Computed values

scandium sesquiselenide (Fddd) by LAK -> computed band gap 1.20 eV; vs experiment: band gap = 2.13 eV
NbRuN (P4/nmm) by r2SCAN -> computed band gap 0.00 eV
CuAgZnSiS4 (I-4) by AM05 -> computed band gap 1.80 eV
RuAl₁₂ (001) (Im3̄), 11.2 Å thick film by TASK -> computed band gap 0.00 eV
Sc₄PtCu₂Al (112̄0) (R3̄m), 6.9 Å thick film by HSE06 -> computed band gap 0.00 eV
Ca₂ZnGa₆ (110) (C2/m), 5.0 Å thick film by PBEsol -> computed band gap 0.00 eV
YTiNbIr2 (I-4m2), (100) surface, 4.3 Å film by HSE06 -> computed band gap 0.00 eV
Rh2WO6 (P42/mnm), (001) surface, 9.0 Å film by BLYP -> computed band gap 0.00 eV
Au₃Al₂ (Pnma) by LDA -> computed band gap 0.00 eV
La₂CrAl₃ (101̄0) (P6₃/mmc), 14.8 Å thick film by HSE06 -> computed band gap 0.00 eV
Li₂BaCaP₂ (112̄0) (P3̄m1), 8.8 Å thick film by r2SCAN -> computed band gap 1.44 eV
ZnSe (R3m) by mBEEF -> computed band gap 2.02 eV; vs experiment: ZnSe (cubic (Td)): band gap = 2.82 eV (single crystal, direct)
V₂WFe (110) (Fm3̄m), 8.3 Å thick film by r2SCAN -> computed band gap 0.00 eV
La₃RuIn (101̄0) (P6₃/mmc), 13.0 Å thick film by HSE06 -> computed band gap 0.00 eV
Cs₂KInBr₄ (I4/mmm) by HSE06 -> computed band gap 3.74 eV
dimagnesium silicate (010) (Fddd), 11.6 Å thick film by HSE06 -> computed band gap 5.42 eV; vs experiment: bulk Mg2SiO4 (forsterite, Pnma): band gap = 8.7 eV (300 K, normal-incidence specular reflectance)
NbVO5 (Pmn21) by DSH -> computed band gap 4.44 eV
FeCo₅ (101̄0) (P3̄m1), 13.6 Å thick film by r2SCAN -> computed band gap 0.00 eV
In2SeS4 (C2/m) by LDA -> computed band gap 0.81 eV
BaMgLaBiO₅ (Imm2) by CAM-B3LYP -> computed band gap 6.64 eV
Ga₅NAs₄ (100) (Imm2), 3.8 Å thick film by HISS -> computed band gap 2.87 eV
Nb₂Sn₃S₆Se₄ (Cm), two-dimensional structure, 1-layer-thick film by rVV10 -> computed band gap 0.24 eV
CrZn₄, (110)-oriented film, approximately 13 Å thick, {210} in cubic notation, with copper replacing the outermost zinc by HSE06 -> computed band gap 0.00 eV
ScGaN₂ (101̄0) (R3̄m), 5.4 Å thick film by sX-LDA -> computed band gap 1.48 eV
AgCuAl (010) (P2₁/m), 11.0 Å thick film by PBEsol -> computed band gap 0.00 eV
CaPtSi (001) (P2₁3), 6.3 Å thick film by HSEsol -> computed band gap 0.00 eV
Sc₄TiO₄Se₄ (100) (C2/m), 19.7 Å thick film by PBEsol -> computed band gap 0.00 eV
Cd4S3Te (Cm), (010) surface, 6.4 Å film by HSE06 -> computed band gap 2.71 eV
β-dimagnesium silicide (311), 22.9 Å thick film by rSCAN -> computed band gap 0.19 eV; vs experiment: bulk Mg2Si (antifluorite, Fm-3m): band gap = 0.77 eV (0 K)
Ba₃In₂Ge₂ (100) (Immm), 8.9 Å thick film by HSE06 -> computed band gap 0.00 eV
SrPb₂Se₃ (Immm) by HSE06 -> computed band gap 1.85 eV
CsIBr2 (R-3m), (10-10) surface, 3.7 Å film by HSE06 (remark: doubtful: a label or description may not fit the structure that was computed) -> computed band gap 3.69 eV